Task: estimate the DFT-PBEsol result for a neutral Ti-on-Rh antisite in TiRhCo2 [P4/mmm] (32-atom cell, from the pure elements) (remark: doubtful: the cells may be in different spin or electronic states, so their differences needn't come from the stated change).
Answer: formation energy 0.38 eV

Task: estimate the BEEF-vdW result for a neutral Mo vacancy in Rh9MoTa2 [P4/mmm, #123] (48-atom cell, from the pure elements) (remark: doubtful: it includes the strain energy of another functional's geometry).
Answer: formation energy 1.80 eV

Q: What does SCAN+rVV10 give for a neutral vanadium antisite on the Fe site in FeMoV6 [Pm-3, #200] (32-atom cell, from the pure elements) (remark: doubtful: it includes the strain energy of another functional's geometry)?
A: The formation energy is 0.37 eV.

Task: estimate the mBEEF result for a neutral Mg antisite on the Al site in AlZnMg6 [C2/m, #12] (32-atom cell, from the pure elements) (remark: doubtful: it includes the strain energy of another functional's geometry).
Answer: formation energy 0.11 eV

Task: estimate the r2SCAN+SOC result for a neutral P vacancy (site 3 of 3) in La6P5S [C2/m, #12] (36-atom cell, from the pure elements) (remark: doubtful: it includes the strain energy of another functional's geometry).
Answer: formation energy 3.94 eV

Task: estimate the DFT-PBEsol result for a neutral S vacancy (3-fold site) in Cd2CaCs2S4 [C2/m, #12] (36-atom cell, from the pure elements) (remark: doubtful: it relaxed to a cell whose proportions differ from the given one's by over 8%).
Answer: formation energy 2.36 eV

Q: What does SevenNet-l3i5 (machine-learned potential) give for a neutral Fe antisite on the Si site (9-fold site) in FeZr2Si2 [C2/m, #12] (30-atom cell, from the pure elements)?
A: The formation energy is 1.62 eV.

Task: estimate the DFT (r2SCAN) result for a neutral O vacancy in beta-cristobalite silica [I-42d, #122] (24-atom cell, O-rich).
Answer: formation energy 5.52 eV

Q: What does hybrid DFT (HSE06) give for a neutral C interstitial defect in Zn8Ag4La [C2/m, #12] (26-atom cell, from the pure elements) (remark: doubtful: it includes the strain energy of another functional's geometry)?
A: The formation energy is 1.90 eV.

Q: What does optB88-vdW give for a neutral H interstitial defect in Al3Nb2Hf4C3 [C2/c, #15] (24-atom cell, from the pure elements) (remark: doubtful: it includes the strain energy of another functional's geometry)?
A: The formation energy is -0.52 eV.

Task: estimate the hybrid DFT (HSE06) result for a neutral As vacancy (site 2 of 3) in Ba2MgCu3As4 [P-4m2] (30-atom cell, from the pure elements) (remark: doubtful: it includes the strain energy of another functional's geometry).
Answer: formation energy 0.61 eV

Q: What does DFT (r2SCAN) give for a neutral P antisite on the Ru site in filled skutterudite Ru4CeP12 (34-atom cell, from the pure elements)?
A: The formation energy is 3.65 eV.

Task: estimate the SevenNet-0 (machine-learned potential) result for a neutral Ta vacancy in TaPt4 [C2/m] (30-atom cell, Pt-rich).
Answer: formation energy 0.46 eV

Task: estimate the DFT (LDA) result for a neutral Se vacancy (site 4 of 7) in ZnCd4Mg2Se7 [R3m, #160] (42-atom cell, from the pure elements) (remark: doubtful: it includes the strain energy of another functional's geometry).
Answer: formation energy 3.27 eV

Q: What does r2SCAN+D3(BJ)-ATM give for a neutral Bi vacancy in BiCuBaTe3 [P-1, #2] (36-atom cell, from the pure elements) (remark: doubtful: it includes the strain energy of another functional's geometry)?
A: The formation energy is 2.01 eV.

Task: estimate the DFT-PBEsol result for a neutral Sb antisite on the In site (next to 3 As and 1 Sb) in Al3In3As4Sb2 [Cm, #8] (36-atom cell, from the pure elements).
Answer: formation energy 1.45 eV